Simulation summary

crystal  symmetry  method  average DOS within approximately ±0.4 eV of the Fermi level [states/eV per atom]
ordered In1.5Ga1.5N2Sb  P3m1  r²SCAN+rVV10  0.211